First-principles data

PBEsol gives Ca$_{2}$AuO$_{2}$Br in R$\bar{3}$m, no. 166 (-4.5% biaxial strain in the (0001) plane, other dimensions held) (remark: without LO-TO splitting) a top optical phonon of 628 cm-1.
PBEsol predicts that AgAlSiS$_{4}$ in I$\bar{4}$, no. 82 (-0.5% biaxial strain in the (001) plane) (remark: without LO-TO splitting) has a top optical phonon of 517 cm-1.
r2SCAN gives In$_{2}$AlGaAs$_{2}$Sb$_{2}$ in Pm, no. 6 (-3% biaxial strain in the (001) plane) (remark: without LO-TO splitting) a top optical phonon of 342 cm-1.
PBEsol predicts that Zr3Hf2NbN6 in P3m1 has an energy of formation of -1.79 eV/atom.
GAM predicts that CsRbHOCl in P1, no. 1 (-0.75% biaxial strain in the (001) plane) (remark: without LO-TO splitting) has a top optical phonon of 3865 cm-1.
r2SCAN predicts that CaZn5Te6 in P-31m has a density of 6.213 g/cm³, a mean distance to the nearest neighbour of 2.891 Å, a lattice constant a of 7.155 Å, a lattice constant c of 6.828 Å, a mean distance from Ca to its 6 nearest neighbours of 3.062 Å and a mean distance from Zn to its 6 nearest neighbours of 2.909 Å.
PBEsol gives the strontium yttrium iron oxide Sr$_{2}$YFeO$_{6}$ in Fm$\bar{3}$m, no. 225 (remark: not the ground state) a net moment of 0.30 μB/atom.
HSE06 gives LaPd4Zn in Cmmm (-1.5% biaxial strain in the (100) plane) a lowest optical phonon at the zone centre (negative if imaginary) of 54.99 cm⁻¹.
PBEsol predicts that Cs$_{4}$SiGeS$_{6}$ in Cm, no. 8 has a lowest optical phonon at the zone centre (negative if imaginary) of 27.28 cm⁻¹.
r2SCAN predicts that zirconium orthogermanate in Pmn2$_{1}$, no. 31 (on the lattice of TiGeO4) has a mean distance to the nearest neighbour of 1.887 Å and a mean distance from the Zr site to its 6 nearest neighbours of 2.016 Å.
r2SCAN predicts that PbSn$_{3}$TeSe$_{3}$ in Amm2, no. 38 (remark: doubtful: the cells may differ in a second way, such as a distortion that only some of them made, so their differences needn't come from the stated change) has a highest zone-centre vibration of the computed cell of 155.5 cm⁻¹ and an energy of mixing from PbSn3Te4 and PbSn3Se4 in the Cmmm structure of 6.101 meV/atom.
HISS gives Ca$_{2}$PdZn$_{2}$ intermetallic in Immm, no. 71 (remark: without LO-TO splitting) a top optical phonon of 234 cm-1.